Formula  Space group  System  Functional  Remark  Q_eff (La vacancy, ∥ c, 300 °C), formation plus migration [eV]  Effective E_a of diffusion by the divacancy mechanism at 300 °C, c direction, sum of formation and migration energies [eV]  Effective activation energy of La interstitial diffusion along the c axis at 300 °C (formation + migration) [eV]  Effective activation energy of Si interstitial diffusion along the c axis at 300 °C (formation + migration) [eV]
LaSi₂  I4₁/amd  0.2 at.% Si-rich  PBEsol + dilute-defect thermodynamics  the same calculation in r2SCAN missed its lab check on diffusion in compounds; a lower path may exist  3.56  3.49  8.85  3.02